gas-phase dissociative ionization e⁻ + MoCp2(NH2)2 → MoCp(NH2)2⁺ + Cp + 2 e⁻ by r²SCAN-D4//ωB97X-D3(BJ) (remark: not checked against measurements; a ground state's spin is unsure) -> thermochemical threshold Eth(0 K) 8.02 eV